Computed values

HSE06-D3(BJ)//r2SCAN+rVV10 with a CCSD(T) cluster correction run on Si(111), with one CH3 on each top Si atom, etch step (*Si)3Si(CH3) + HF(g) + HF(g) → (*Si)3SiF + CH4(g) + HF(g) (HF replacing CH3, with a second HF as the proton's relay), 1.15 nm² cell (remark: not checked against measurements) finished: energy of co-adsorption of both molecules prior to reaction (exothermic negative) = -0.41 eV, net energy change from isolated reactants to isolated products = -1.34 eV, reaction energy from separated reactants to adsorbed products = -1.75 eV, desorption energy E_des of both gas-phase products = 0.41 eV
PBEsol with a finer k-mesh on r2SCAN+rVV10 geometries run on a shorted capacitor of polar (Pca21) Hf0.5Zr0.5O2 (001) between Hf(0001) electrodes, 8 cation planes thick, ordered alloy, hcp Hf strained to fit the film, abrupt single-domain model, polarization counted from cubic fluorite, polarized from bottom to top, with one O moved from the film's outermost layer into the electrode at the bottom interface, one per 79 Å², neutral cell (remark: the same calculation in r2SCAN+rVV10 missed its lab check; the electrode is strained by up to 5.1%) finished: energy with that O displaced into the electrode, relative to leaving it in place = 0.05 eV
DFT (r2SCAN) run on amorphous In-Ga-Zn oxide (In:Ga:Zn = 1:3:6), O atom (bonded to 2 Ga and 1 Zn; 3.48 Å from the defect) at an O vacancy holding one H (charge +1; as H on metal; the missing O was bonded to 1 Ga and 3 Zn; nearest metals Zn at 1.7 Å, Zn at 2.1 Å, Ga at 2.7 Å, Zn at 2.7 Å and Ga at 3.5 Å) (remark: such values missed their lab check; a learned potential made the glass; the sign means little, as η is near 1) finished: ¹⁷O NMR quadrupolar coupling parameter C_Q = 4.46 MHz, EFG tensor asymmetry = 0.98
rev-vdW-DF2 run on CCHCHCHCHC adsorbed on Ir(111) precovered with 3.9 N per nm², 1.03 nm² cell (remark: this method missed its lab check on clean surfaces; the layer rearranges into a higher form than its reference, and a lower one may exist) finished: formation energy (reference species: CH₄(g), H₂(g)) = 6.28 eV, weakening of adsorption relative to the clean surface (positive if weaker) = 0.98 eV
ωB97M-V/C-PCM//B3LYP-D4 run on the aqueous cleavage of the Si-H bond of SiH(GeH3)2-H (a cluster model of SiGe) by NH2O⁻, 3 further explicit waters, etchant at 1 mol/L, associative path (remark: this method missed its lab check; no saddle was found, so a constrained structure stands in for it) finished: G_rel of the 1st TS (forming Si–O bond, 25 °C, zero at separated reactants) = 34.0 kJ mol⁻¹
r2SCAN molecular dynamics run on clean Ru(101̄0), recoil ejection of Ru from the surface, out-of-plane outward kick to Ru, recoil energy 8.884 eV, surface bonds 10 Ru-Ru, 0.68 Å below the highest atom, 0.92 nm² cell, T 0 K, one MD run finished: maximum force opposing ejection of the Ru atom = 3.09 eV/Å, height of the Ru atom above its initial position when the force peaks = 2.63 angstrom, polar emission angle as the Ru comes clear of the surface = 1 degrees, in-plane Ek of the Ru recoil as it escapes the surface = 0.00 eV, slab KE as Ru clears the surface = 0.34 eV, maximum atomic displacement in the slab as the Ru atom clears the surface = 0.12 angstrom
rev-vdW-DF2 run on reaction Ti(N(CH3)2)2Cl2* + SiH3* → Ti(N(CH3)2)2Cl* + SiH3Cl* on Si/Ti-terminated C54-TiSi2(131) (axes a < b < c) finished: length of the breaking Ti-Cl bond in the transition state = 3.42 angstrom, TS Cl···Si distance (bond formation) = 3.17 angstrom, absolute value of the transition-state imaginary frequency, frozen slab = 216 cm-1, net Bader charge of the adsorbate at the transition state = -0.89 e, zero-point energy contribution to the forward activation barrier = -0.02 eV
r2SCAN on HSE06 geometries run on AlN, Ca_Al center, charge 0, spin 1/2, about Cs symmetry, nucleus: N with 4 Al at 1.86 to 1.90 Å, 2.78 Å from the atom with the most spin, mean of 2 alike finished: ¹⁴N nuclear quadrupole coupling constant = -0.09 MHz, spin density integrated over the atom's Voronoi cell = 0.062 electrons